First-principles data

| crystal | space group | case | functional | remark | result |
|---|---|---|---|---|---|
| non-crystalline Al<sub>2</sub>O<sub>3</sub> layer over a non-crystalline InGaZn<sub>4</sub>O<sub>7</sub> underlayer | - | added N atom (bonded to 1 Zn at 1.93 Å, 1 Ga at 1.94 Å and 2 Al at 1.95 to 2.03 Å; 1.2 Å into the amorphous Al2O3 from the interface) at an O vacancy with 2 N in place of 2 O beside it (charge 0; 1.3 Å into the amorphous Al2O3 from the interface) in a stack | r2SCAN ΔSCF on HSE06 geometries | atoms' shifts narrowly missed their lab check; one small model of the interface; includes a wider rearrangement of the stack; atoms move off their sites | core-level N 1s binding energy (on a scale that puts the mean O 1s line of the amorphous Al2O3 at 531 eV, calibrated to one measured line of each element) 396.48 eV |
| ordered Hf<sub>0.5</sub>Zr<sub>0.5</sub>O<sub>2</sub> | Pc | C<sub>O</sub>-Sr<sub>Hf</sub> associate, polar orthorhombic phase, Hf and Zr in alternate (001) planes, charge -1, spin 1/2, on the O site with 2 Hf and 1 Zr at a mean 2.11 Å, about C1 symmetry, nucleus: Hf with 7 O at 1.99 to 2.60 Å and 1 C at 2.17 Å, 2.17 Å from the atom with the most spin | DD-PBE0 on HSE06 geometries | the isotropic part lacks core polarization | isotropic hyperfine coupling constant of ¹⁷⁷Hf 7.70 MHz; ¹⁷⁷Hf anisotropic hyperfine parameter b (A∥ = a + 2b) 3.39 MHz |
| gallium phosphide (GaP) | - | N<sub>P</sub>-O<sub>P</sub> associate, charge 0, spin 1/2, about Cs symmetry, nucleus: Ga with 4 P at 2.36 Å, 3.89 Å from the atom with the most spin, mean of 2 alike | HSE06 | the isotropic part lacks core polarization | isotropic hyperfine parameter a(⁶⁹Ga) 78.2 MHz; axial hyperfine coupling constant b of ⁶⁹Ga (with A∥ = a + 2b) 4.60 MHz |
| 2-atom Pt nucleus on a Rh(111) substrate | - | most stable configuration found, no reaction with the surface | r2SCAN+rVV10 | this method missed its lab check; the slab's magnetism may be an artefact | energy gain per atom on clustering of isolated adatoms (positive if clustering is favourable) 0.21 eV; dissociation energy for loss of one atom as an isolated adatom 0.42 eV; energy per metal atom referenced to the bulk phase of the metal 0.95 eV; average binding energy per atom of the supported cluster, free-atom reference (positive = bound) 5.16 eV |